Calculated properties

According to DFT-HSE06, a F-on-O substitution (F_{O}) (site 4 of 4) in Ba2Nb5O9 (P4/mmm, tetragonal) (1 in 18) (remark: doubtful: it includes the strain energy of another functional's geometry) has a substitution energy of 1.2 eV.
According to r²SCAN+rVV10, Ga2Al2BAs5 (R3m, rhombohedral) has a formation energy of -0.3 eV per atom.